Relaxed structures from a DFT study of the N vacancy at the perfect basal screw dislocation in GaN (P63mc)

They can include metastable forms and reference structures, such as a clean host or a free molecule. Learned potentials proposed many of the starting structures, and made any amorphous part.

The defect in the dipole's cell (Ga288N287, charge -1), relaxed in r2SCAN:
575
Lattice="16.6421 -15.5336 1.5917 16.5744 15.5336 -1.592 0 0 12.7345" pbc="T T T"
N 23.26 7.467 -0.654
Ga 23.264 5.509 -0.554
Ga 10.364 8.085 -0.638
N 12.205 7.449 -0.48
Ga 21.426 8.099 -0.498
N 21.43 10.053 -0.487
Ga 12.208 10.674 -0.505
N 21.422 4.886 -0.373
Ga 12.221 5.499 -0.417
N 17.736 7.46 -0.399
Ga 15.896 8.093 -0.399
N 15.896 10.044 -0.411
Ga 17.734 10.683 -0.399
N 15.907 4.864 -0.306
Ga 17.745 5.508 -0.31
N 17.729 12.635 -0.33
Ga 15.887 13.272 -0.316
N 12.207 2.26 -0.178
Ga 21.402 2.933 -0.185
N 17.734 2.276 -0.118
Ga 15.902 2.914 -0.136
N 15.935 -0.318 0.144
Ga 17.768 0.329 0.122
N 21.44 -0.321 0.223
Ga 12.243 0.314 0.187
N 3.854 2.275 0.201
Ga 29.669 2.919 0.152
N 17.774 -2.903 0.325
Ga 15.935 -2.268 0.303
Ga 23.247 0.366 0.313
N 12.247 -2.921 0.395
Ga 21.464 -2.266 0.42
N 10.431 -0.327 0.382
Ga 10.414 -2.273 0.539
Ga 23.31 -4.845 0.645
N 23.299 -2.894 0.618
N 25.977 2.218 0.552
Ga 7.61 2.901 0.558
N 7.613 4.85 0.606
N 10.403 -5.5 0.666
Ga 26.036 5.515 0.683
N 27.011 -5.498 0.917
Ga 6.698 -4.849 0.948
N 9.43 7.438 0.94
Ga 24.195 8.099 0.913
N 6.689 -2.891 0.969
Ga 27.017 -2.266 1.02
N 24.212 4.865 1.029
Ga 9.444 5.487 0.96
N 20.496 7.468 1.11
Ga 13.134 8.086 1.118
N 13.137 10.033 1.093
Ga 20.501 10.683 1.12
N 28.853 -2.916 1.176
Ga 4.851 -2.27 1.175
N 27.036 -0.335 1.15
N 9.393 2.245 1.245
Ga 24.212 2.897 1.152
N 13.149 4.857 1.199
Ga 20.5 5.517 1.216
N 14.974 7.452 1.194
Ga 18.658 8.097 1.187
N 18.66 10.049 1.186
Ga 14.973 10.677 1.183
Ga 6.644 0.348 1.317
N 18.661 4.874 1.292
Ga 14.984 5.502 1.271
N 14.974 12.625 1.262
Ga 18.654 13.27 1.27
N 4.836 -0.317 1.385
N 32.527 -0.311 1.426
Ga 28.835 0.327 1.379
N 20.46 2.277 1.44
Ga 13.14 2.909 1.404
Ga 1.138 0.332 1.466
N 14.973 2.27 1.472
Ga 18.646 2.923 1.462
N 14.954 -13.254 1.697
Ga 18.67 -12.611 1.74
N 18.683 -0.317 1.744
Ga 15.006 0.32 1.719
N 13.179 -0.324 1.794
Ga 20.51 0.34 1.767
N 28.818 2.268 1.771
Ga 4.791 2.925 1.832
N 18.696 -10.661 1.905
Ga 15.004 -10.034 1.917
N 15.012 -2.908 1.911
Ga 18.695 -2.265 1.912
N 13.173 -10.67 1.993
Ga 20.532 -10.022 1.992
N 15.007 -8.08 1.995
Ga 18.693 -7.439 2.006
N 18.698 -5.489 1.999
Ga 15.011 -4.859 1.997
N 20.53 -2.905 2.011
Ga 13.173 -2.275 1.96
N 24.279 -0.308 2.021
Ga 9.446 0.316 1.965
N 6.588 2.241 2.02
Ga 27.002 2.929 2.009
N 20.533 -8.074 2.09
Ga 13.166 -7.445 2.066
N 13.173 -5.495 2.083
Ga 20.54 -4.854 2.069
N 9.463 -2.904 2.173
Ga 24.247 -2.25 2.219
N 27 4.876 2.224
Ga 6.662 5.486 2.187
N 9.455 -8.065 2.265
Ga 24.235 -7.451 2.293
N 24.241 -5.5 2.257
Ga 9.472 -4.857 2.27
N 7.63 -5.478 2.524
Ga 26.078 -4.857 2.496
N 23.263 7.452 2.525
Ga 10.365 8.077 2.546
N 26.069 -2.913 2.57
Ga 7.639 -2.257 2.551
N 10.39 4.846 2.594
Ga 23.272 5.492 2.626
Ga 26.05 0.353 2.733
N 12.207 7.445 2.703
Ga 21.429 8.095 2.687
N 21.431 10.051 2.697
Ga 12.208 10.667 2.679
N 3.919 -2.897 2.767
Ga 29.775 -2.27 2.795
N 7.686 -0.312 2.759
Ga 10.38 2.904 2.836
N 21.427 4.879 2.807
Ga 12.222 5.496 2.767
N 17.736 7.46 2.787
Ga 15.897 8.091 2.786
N 15.899 10.04 2.774
Ga 17.737 10.681 2.787
N 29.787 -0.324 2.947
N 23.198 2.247 2.851
N 15.905 4.864 2.879
Ga 17.742 5.509 2.877
N 17.736 12.632 2.855
Ga 15.895 13.266 2.87
N 2.074 -0.312 3.032
Ga 3.898 0.34 3.025
Ga 31.606 0.323 3.043
N 12.208 2.26 3.007
Ga 21.407 2.925 2.989
N 17.723 2.275 3.075
Ga 15.895 2.914 3.053
N 17.744 -13.256 3.305
Ga 15.905 -12.617 3.302
N 15.929 -0.318 3.331
Ga 17.759 0.328 3.311
N 21.443 -0.322 3.401
Ga 12.244 0.314 3.372
N 3.857 2.276 3.383
Ga 29.762 2.915 3.356
N 15.936 -10.667 3.492
Ga 17.77 -10.025 3.503
N 17.77 -2.903 3.513
Ga 15.933 -2.268 3.489
Ga 23.259 0.346 3.487
N 21.462 -10.658 3.586
Ga 12.252 -10.025 3.611
N 17.772 -8.075 3.591
Ga 15.931 -7.442 3.584
N 15.935 -5.491 3.591
Ga 17.774 -4.853 3.584
N 12.248 -2.916 3.58
Ga 21.463 -2.27 3.602
N 10.431 -0.325 3.567
N 26.002 2.253 3.553
N 12.241 -8.072 3.669
Ga 21.464 -7.444 3.697
N 21.468 -5.494 3.677
Ga 12.246 -4.864 3.681
Ga 10.414 -2.271 3.724
Ga 7.608 2.901 3.743
Ga 10.399 -7.442 3.835
Ga 23.308 -4.852 3.827
N 23.296 -2.902 3.795
N 7.612 4.849 3.79
N 23.301 -8.096 3.864
N 10.406 -5.489 3.852
Ga 26.051 5.501 3.851
N 27.013 -5.509 4.099
Ga 6.697 -4.843 4.136
Ga 9.444 5.486 4.145
N 9.43 7.437 4.126
Ga 24.2 8.089 4.091
N 6.687 -2.887 4.155
Ga 27.017 -2.267 4.196
N 24.225 4.855 4.206
N 27.038 -0.329 4.305
Ga 24.246 2.894 4.307
N 20.498 7.464 4.294
Ga 13.135 8.082 4.302
N 13.139 10.028 4.276
Ga 20.502 10.681 4.305
N 28.852 -2.924 4.359
Ga 4.85 -2.268 4.36
N 9.392 2.246 4.429
N 13.149 4.856 4.385
Ga 20.505 5.513 4.398
N 14.975 7.45 4.379
Ga 18.66 8.096 4.372
N 18.661 10.047 4.372
Ga 14.975 10.673 4.367
N 14.979 12.62 4.445
Ga 6.642 0.349 4.502
N 18.665 4.872 4.475
Ga 14.985 5.5 4.457
Ga 18.654 13.269 4.458
N 4.833 -0.316 4.571
N 32.544 -0.319 4.614
Ga 28.845 0.314 4.553
N 20.471 2.275 4.618
Ga 13.14 2.909 4.591
Ga 18.653 2.921 4.644
Ga 1.15 0.33 4.651
N 14.974 2.27 4.663
N 15.016 -13.263 4.891
Ga 18.674 -12.611 4.921
N 18.687 -0.316 4.927
Ga 15.005 0.321 4.907
Ga 20.517 0.337 4.95
N 28.837 2.259 4.925
N 13.179 -0.324 4.98
Ga 4.788 2.925 5.018
N 18.696 -10.66 5.089
Ga 15.018 -10.028 5.101
N 15.012 -2.908 5.098
Ga 13.173 -2.275 5.147
Ga 18.696 -2.265 5.096
Ga 9.446 0.317 5.149
Ga 27.018 2.925 5.099
N 13.19 -10.669 5.172
Ga 20.533 -10.022 5.177
N 15.012 -8.076 5.178
Ga 18.694 -7.438 5.191
N 18.699 -5.488 5.185
Ga 15.012 -4.858 5.183
N 20.532 -2.905 5.195
N 24.277 -0.322 5.185
N 6.586 2.241 5.205
N 20.534 -8.074 5.275
Ga 13.171 -7.444 5.253
N 13.175 -5.495 5.268
Ga 20.541 -4.854 5.254
N 9.461 -8.079 5.441
N 24.238 -5.504 5.441
N 9.463 -2.906 5.359
Ga 24.246 -2.262 5.394
N 27.014 4.864 5.386
Ga 6.661 5.487 5.372
Ga 24.234 -7.454 5.477
Ga 9.472 -4.859 5.458
N 7.632 -5.487 5.705
Ga 26.077 -4.867 5.674
N 26.066 -2.928 5.739
Ga 7.639 -2.257 5.737
N 23.268 7.446 5.703
Ga 10.364 8.081 5.731
N 10.389 4.847 5.779
Ga 23.28 5.486 5.803
N 7.686 -0.311 5.943
Ga 26.056 0.328 5.889
N 12.206 7.447 5.889
Ga 21.433 8.091 5.87
N 21.434 10.047 5.881
Ga 12.213 10.661 5.863
N 3.919 -2.899 5.952
Ga 29.781 -2.278 5.976
N 23.2 2.237 6.016
Ga 10.379 2.905 6.02
N 21.433 4.877 5.987
Ga 12.221 5.498 5.952
N 17.737 7.457 5.97
Ga 15.897 8.09 5.971
N 15.897 10.04 5.961
Ga 17.735 10.681 5.971
N 17.73 12.632 6.041
N 29.806 -0.335 6.116
N 15.909 4.863 6.064
Ga 17.746 5.506 6.061
Ga 15.887 13.267 6.058
N 2.072 -0.314 6.224
Ga 3.896 0.339 6.213
Ga 31.616 0.323 6.222
N 12.206 2.26 6.191
Ga 15.906 2.913 6.24
Ga 21.417 2.923 6.169
N 17.742 2.276 6.266
N 17.766 -13.258 6.494
Ga 15.936 -12.616 6.498
N 15.936 -0.317 6.516
Ga 17.769 0.328 6.498
Ga 29.762 2.91 6.528
N 21.45 -0.322 6.582
Ga 12.243 0.315 6.556
N 25.989 2.242 6.566
N 3.856 2.275 6.572
N 15.941 -10.666 6.68
Ga 17.774 -10.024 6.69
N 17.774 -2.901 6.699
Ga 15.935 -2.268 6.675
Ga 23.271 0.338 6.66
N 21.461 -10.659 6.771
Ga 12.261 -10.03 6.792
N 12.245 -8.079 6.85
N 17.774 -8.074 6.777
Ga 15.932 -7.443 6.772
N 15.937 -5.492 6.777
Ga 17.776 -4.852 6.77
N 12.247 -2.923 6.766
Ga 21.468 -2.268 6.785
N 10.431 -0.326 6.751
Ga 21.465 -7.441 6.882
N 21.47 -5.49 6.862
Ga 12.244 -4.874 6.868
Ga 10.414 -2.272 6.909
Ga 7.608 2.901 6.927
N 23.301 -8.094 7.05
Ga 10.398 -7.465 7.023
N 10.404 -5.505 7.036
Ga 23.312 -4.848 7.012
N 23.302 -2.897 6.981
N 7.612 4.85 6.974
Ga 26.066 5.433 7.046
N 27.012 -5.504 7.286
Ga 6.7 -4.849 7.319
N 6.689 -2.892 7.339
Ga 9.443 5.488 7.329
N 9.43 7.439 7.31
Ga 24.21 8.075 7.271
Ga 27.027 -2.297 7.359
N 27.077 -0.389 7.416
N 24.222 4.846 7.382
N 28.865 -2.936 7.541
Ga 4.851 -2.27 7.544
Ga 24.265 2.89 7.456
N 20.499 7.461 7.475
Ga 13.133 8.086 7.49
N 13.134 10.033 7.469
Ga 20.502 10.681 7.487
N 9.392 2.246 7.613
N 13.149 4.857 7.569
Ga 14.985 5.501 7.64
Ga 20.51 5.508 7.581
N 14.973 7.452 7.563
Ga 18.662 8.095 7.554
N 18.661 10.047 7.555
Ga 14.969 10.677 7.552
N 14.965 12.625 7.633
Ga 18.653 13.269 7.64
Ga 6.643 0.349 7.686
Ga 28.863 0.297 7.714
N 18.672 4.87 7.659
N 4.835 -0.318 7.756
N 32.527 -0.317 7.809
Ga 1.137 0.329 7.842
N 14.974 2.269 7.843
N 20.518 2.28 7.82
Ga 13.141 2.91 7.773
Ga 18.682 2.918 7.836
N 15.023 -13.265 8.067
Ga 18.672 -12.613 8.116
N 18.704 -0.311 8.113
Ga 15.006 0.321 8.089
Ga 20.541 0.34 8.14
N 28.862 2.236 8.076
N 13.18 -0.325 8.163
Ga 4.79 2.925 8.204
N 18.696 -10.662 8.277
Ga 15.011 -10.034 8.29
N 15.011 -2.912 8.281
Ga 13.173 -2.276 8.33
Ga 18.703 -2.261 8.281
Ga 9.445 0.317 8.333
Ga 26.957 2.648 8.301
N 13.182 -10.678 8.358
Ga 20.532 -10.022 8.363
N 15.01 -8.082 8.363
Ga 13.163 -7.465 8.444
Ga 18.696 -7.437 8.376
N 18.703 -5.486 8.369
Ga 15.009 -4.864 8.368
Ga 20.544 -4.848 8.44
N 20.54 -2.896 8.383
N 24.299 -0.302 8.354
N 6.587 2.241 8.39
N 20.535 -8.073 8.46
N 13.172 -5.509 8.455
N 9.463 -2.908 8.541
N 9.469 -8.124 8.628
N 24.243 -5.496 8.625
Ga 9.473 -4.861 8.638
Ga 24.26 -2.238 8.575
N 26.965 4.707 8.6
Ga 6.662 5.489 8.556
Ga 24.236 -7.448 8.662
N 7.637 -5.496 8.886
Ga 26.081 -4.852 8.863
N 26.076 -2.906 8.929
Ga 7.64 -2.259 8.92
N 23.264 7.456 8.878
Ga 10.364 8.085 8.915
Ga 26.136 0.417 8.958
N 10.389 4.847 8.962
Ga 23.275 5.497 8.983
Ga 21.432 8.095 9.049
Ga 12.198 10.682 9.048
N 3.918 -2.899 9.135
N 7.686 -0.313 9.126
Ga 12.221 5.498 9.135
N 12.204 7.447 9.072
N 15.896 10.043 9.143
N 21.432 10.05 9.063
Ga 29.764 -2.27 9.166
Ga 10.38 2.905 9.203
N 15.909 4.864 9.246
N 21.437 4.875 9.17
Ga 17.747 5.507 9.242
N 17.736 7.458 9.152
Ga 15.897 8.093 9.154
Ga 17.734 10.682 9.154
N 17.728 12.633 9.223
Ga 15.886 13.271 9.238
N 29.758 -0.325 9.328
N 23.348 2.288 9.257
N 2.072 -0.314 9.407
Ga 3.895 0.339 9.396
Ga 31.579 0.325 9.416
N 12.206 2.26 9.373
N 17.737 2.275 9.438
Ga 15.905 2.914 9.418
Ga 21.495 2.925 9.368
N 17.746 -13.258 9.685
Ga 15.906 -12.623 9.695
N 15.937 -0.318 9.697
Ga 12.243 0.314 9.738
Ga 17.77 0.329 9.677
Ga 29.674 2.901 9.734
N 21.496 -0.297 9.77
N 3.854 2.275 9.755
N 15.934 -10.672 9.868
Ga 17.767 -10.027 9.875
N 12.247 -2.921 9.948
N 17.774 -2.901 9.879
Ga 15.935 -2.269 9.856
N 10.431 -0.327 9.934
Ga 23.339 0.376 9.859
N 21.463 -10.658 9.955
Ga 12.211 -10.096 9.982
N 12.227 -8.122 10.035
N 17.772 -8.076 9.96
Ga 15.93 -7.446 9.956
N 15.937 -5.494 9.959
N 21.475 -5.488 10.045
Ga 12.243 -4.871 10.048
Ga 17.776 -4.852 9.952
Ga 21.483 -2.25 9.969
Ga 21.467 -7.44 10.065
Ga 10.414 -2.272 10.091
Ga 7.609 2.901 10.11
N 23.303 -8.092 10.233
Ga 10.396 -7.463 10.198
N 10.405 -5.505 10.215
Ga 23.315 -4.839 10.195
N 23.314 -2.886 10.165
N 7.613 4.85 10.157
Ga 26.036 5.468 10.219
N 27.008 -5.5 10.47
Ga 6.702 -4.854 10.5
N 6.689 -2.895 10.521
Ga 9.444 5.489 10.511
N 9.43 7.44 10.493
Ga 24.2 8.074 10.455
Ga 26.992 -2.222 10.558
N 24.186 4.927 10.573
N 13.132 10.038 10.643
N 28.828 -2.903 10.729
Ga 4.852 -2.272 10.726
N 26.976 -0.269 10.68
N 14.972 7.453 10.745
N 20.5 7.464 10.657
Ga 13.132 8.09 10.669
Ga 18.662 8.096 10.736
N 18.66 10.048 10.737
Ga 14.968 10.682 10.733
Ga 20.501 10.683 10.67
N 9.392 2.246 10.796
Ga 24.344 2.951 10.798
N 13.149 4.857 10.751
N 18.669 4.873 10.84
Ga 14.985 5.503 10.822
Ga 20.51 5.511 10.761
N 14.961 12.632 10.812
Ga 18.653 13.271 10.821
N 4.836 -0.319 10.937
Ga 6.643 0.348 10.869
Ga 28.784 0.353 10.922
N 32.524 -0.314 10.986
Ga 1.134 0.331 11.021
N 14.974 2.269 11.022
N 20.496 2.282 10.974
Ga 13.141 2.91 10.955
Ga 18.67 2.922 11.003
N 14.963 -13.261 11.271
Ga 18.669 -12.612 11.297
N 13.18 -0.325 11.345
N 18.703 -0.311 11.29
Ga 15.006 0.321 11.27
Ga 20.538 0.345 11.31
N 28.646 2.297 11.298
Ga 4.79 2.925 11.385
N 18.696 -10.662 11.46
Ga 14.996 -10.039 11.469
Ga 20.532 -10.021 11.545
N 15.004 -8.085 11.544
Ga 15.008 -4.864 11.548
N 15.011 -2.912 11.463
Ga 13.173 -2.275 11.512
Ga 18.704 -2.262 11.461
Ga 9.446 0.316 11.516
N 13.165 -10.684 11.552
N 20.535 -8.073 11.641
Ga 13.158 -7.464 11.614
Ga 18.695 -7.438 11.558
N 13.171 -5.508 11.631
N 18.702 -5.487 11.551
Ga 20.544 -4.849 11.618
N 20.541 -2.898 11.556
N 24.276 -0.296 11.593
N 6.587 2.241 11.572
Ga 26.711 2.964 11.57
N 9.463 -2.909 11.724
Ga 6.662 5.488 11.738
N 9.465 -8.095 11.799
Ga 24.236 -7.446 11.845
N 24.242 -5.493 11.809
Ga 9.471 -4.864 11.821
Ga 24.246 -2.24 11.774
N 26.979 4.908 11.806
Ga 26.079 -4.844 12.045
N 7.633 -5.495 12.071
N 26.07 -2.896 12.119
Ga 7.64 -2.259 12.101
N 10.39 4.847 12.144
N 3.917 -2.898 12.317
Ga 29.761 -2.252 12.34
N 7.687 -0.313 12.309
Ga 26.037 0.352 12.325
N 23.172 2.252 12.435
Ga 10.38 2.905 12.385
N 29.757 -0.301 12.49
N 2.072 -0.312 12.585
Ga 3.896 0.339 12.576
Ga 31.583 0.332 12.589
N 17.74 -13.256 12.864
Ga 15.899 -12.617 12.867
N 15.932 -10.667 13.046
N 21.463 -10.658 13.138
Ga 17.765 -10.026 13.055
N 17.77 -8.075 13.141
Ga 15.927 -7.445 13.135
N 15.935 -5.493 13.141
Ga 17.775 -4.853 13.133
Ga 12.23 -10.037 13.169
N 12.238 -8.079 13.22
Ga 21.465 -7.441 13.248
N 21.47 -5.49 13.227
Ga 12.243 -4.872 13.229
N 23.302 -8.093 13.415
Ga 10.393 -7.459 13.38
